DFT results

Task: estimate the HSE06 result for trigonal Ti$_{2}$NbC$_{2}$N in P3m1 (remark: doubtful: it includes the strain energy of another functional's geometry).
Answer: E$_{form}$ -1.1 eV/atom

Q: What does optB88-vdW give for tetragonal BiYO$_{2}$F$_{2}$ in P-4m2?
A: The E$_{form}$ is -3.1 eV/atom.

Task: estimate the SevenNet-l3i5 (machine-learned potential) result for rhombohedral HfCuO$_{3}$ in R3c.
Answer: E$_{form}$ -2.2 eV/atom

Q: What does LDA give for monoclinic AlGaSTe$_{2}$ in Cc?
A: The E$_{form}$ is -0.6 eV/atom.

Task: estimate the r²SCAN result for trigonal AlNb$_{3}$C$_{2}$N$_{2}$ in P3m1.
Answer: E$_{form}$ -0.6 eV/atom

Q: What does PBEsol give for orthorhombic SnSi$_{5}$ in Imm2?
A: The E$_{form}$ is 0.1 eV/atom.

Q: What does PBEsol give for tetragonal ordered AlP$_{0.25}$As$_{0.5}$Sb$_{0.25}$ in I-4?
A: The E$_{form}$ is -0.4 eV/atom.

Task: estimate the PBEsol result for monoclinic Ag$_{5}$Ir$_{2}$ in C2/m.
Answer: E$_{form}$ 0.4 eV/atom

Task: estimate the optB88-vdW result for trigonal Sr$_{2}$SeI$_{2}$ in P-3m1.
Answer: E$_{form}$ -2.2 eV/atom

Task: estimate the PET-OMAD-S (machine-learned potential) result for Ca4Au4As3P in Fmm2.
Answer: E$_{form}$ -0.8 eV/atom

Task: estimate the PET-MAD-S 1.6 (machine-learned potential) result for tetragonal Ga$_{4}$BP$_{5}$ in I-4m2.
Answer: E$_{form}$ -0.4 eV/atom

Q: What does PBEsol+SOC give for tetragonal Pd$_{5}$InAs in P4/mmm (remark: doubtful: it includes the strain energy of another functional's geometry)?
A: The E$_{form}$ is -0.5 eV/atom.

Q: What does r²SCAN give for hexagonal Os$_{2}$B$_{3}$ in P6$_{3}$/mmc?
A: The E$_{form}$ is -0.3 eV/atom.

Q: What does SevenNet-0 (machine-learned potential) give for hexagonal MoCaN$_{2}$ in P6$_{3}$/mmc?
A: The E$_{form}$ is -0.9 eV/atom.

When MgGeO3 (phase not stated) is measured, the formation enthalpy is -1208.3 kJ/mol (298 K).
Task: estimate the RPA@r2SCAN result for post-perovskite MgGeO$_{3}$ in Cmcm.
Answer: E$_{form}$ -2.3 eV/atom

Q: What does r²SCAN give for LaHTeSe in Pm (remark: doubtful: it includes the strain energy of another functional's geometry)?
A: The E$_{form}$ is -1.2 eV/atom.

Task: estimate the vdW-DF3-opt2 result for triclinic AlGaCdSeS$_{2}$Te in P1.
Answer: E$_{form}$ -0.7 eV/atom

Q: What does rMS-RPBEl give for AlB3SbAs3 in Pm?
A: The E$_{form}$ is 0.1 eV/atom.

Q: What does r²SCAN give for AgF2H in P63/mmc?
A: The E$_{form}$ is -1.4 eV/atom.

Q: What does SOGGA give for orthorhombic Ag$_{4}$Au$_{3}$ in Immm?
A: The E$_{form}$ is -0.1 eV/atom.

Task: estimate the PBEsol result for monoclinic ordered HfGe$_{0.5}$Si$_{0.5}$O$_{4}$ in C2/m.
Answer: E$_{form}$ -2.8 eV/atom

Q: What does RPA@r2SCAN give for RhPt2Sn2 in P-3m1?
A: The E$_{form}$ is -0.4 eV/atom.

Q: What does LDA give for RbAgInF6 in C2?
A: The E$_{form}$ is -2.3 eV/atom.

Q: What does PBEsol give for cubic GaAuZr in F-43m?
A: The E$_{form}$ is -0.6 eV/atom.